Q: What does r2SCAN+rVV10 give for WSe2 (2H, freestanding monolayer, 2% biaxial compression) with C in place of one Se atom?
A: The charge state with the lowest formation energy at midgap EF is 0.00 e.